First-principles data

## clean (110) facet of W, MoCl5 adsorbed on a full inhibitor layer of diethyl disulfide (bound by Et2S2 → 2 C2H5S*; 2.7 per nm²), 1.48 nm² of surface per supercell
transition-state theory on r2SCAN+rVV10 results
remark: not checked against measurements; the inhibitors move aside, over an unknown barrier; with estimated vibrations
Arrhenius activation energy of molecular desorption (400 °C): 3.87 eV
log10 of the prefactor of molecular desorption in s⁻¹ (400 °C): 18.7
log10 of the rate constant of molecular desorption in s⁻¹ (250 °C): -18.7
log10 of the rate constant of molecular desorption in s⁻¹ (400 °C): -10.3
log10 of the rate constant of molecular desorption in s⁻¹ (550 °C): -5.0